Calculated properties

1. an extra Ar atom in amorphous TiSi, in one cell, at the highest saddle of the easiest endless path, with nearby atoms Ti 2.31, Ti 2.33, Ti 2.38, Ti 2.52, Ti 2.92 Å away, without zero-point energy: RPBE on rescaled r2SCAN geometries (remark: not checked against measurements; a most stable site has a host atom moved to another place, and a lower one may have been missed; for H in metallic glasses such barriers are mostly above the measured ones; a learned potential made the glass) diffusion activation energy 3.21 eV
2. iridium(111) carrying a quarter monolayer of oxygen in fcc hollows, (2×2), band of the bend of CH bonded to two C and Ru (mixed with the skeletal bend at CH bonded to two C and Ru; the 6th highest in wavenumber of 6 such; 5 modes per cell) at the reacting site after the step RuCp2 → Ru(C5H5)* + C5H5*, 1.0 nm² per periodic cell: r2SCAN+rVV10 (remark: the product may have lower forms) share of the assigned vibration in the band 70 %